Computed values

With HSE06, we obtain for Zr$_3$O$_4$S$_2$ (I4/mmm) a formation energy of -2.96 eV/atom.